Simulation summary

Formula; Symmetry; Functional; Result
wolframite-type MnMoO4; P2/c; r2SCAN+U; "E(trial's own order) − E(lowest order found, collinear or not) 0.0 meV per magnetic atom; stabilisation energy of non-collinear magnetic order at fixed crystal structure 0.0 meV per magnetic atom; E(lowest collinear) − E(noncollinear) 0.0 meV per magnetic atom; noncoplanar energy gain ΔE vs. the lowest collinear or coplanar spin arrangement 0.0 meV per magnetic atom; energy of the FM state above the lowest magnetic order (collinear or noncollinear) 6.5 meV per magnetic atom; net magnetization after relaxing the spin orientations 0.00 T"
Ca₆O₈Zr; Fm3̄m; evGW0; theoretical E_gap 7.22 eV
CuMn5S8; F-43m; r²SCAN; net spin moment 0.71 μB per atom
Bi4Si3O12; I-43d; r2SCAN+rVV10; bulk modulus B0 73 GPa
YPaO4; I41/amd; r²SCAN; "ρ_calc 8.26 g/cm³; energy relative to the most stable decomposition products -156 meV atom⁻¹; E_coh 7.66 eV atom⁻¹"
Bi₂S₂Se; Pnma; rev-vdW-DF2; "ρ_calc 7.02 g/cm³; energy relative to the most stable decomposition products 18 meV atom⁻¹"
ErPtSi(201) slab; Pnma; r²SCAN; electron work function 3.64 eV
O₂₀Sb₁₂Ti; I23; r²SCAN; volume per atom 15.1 Å3/atom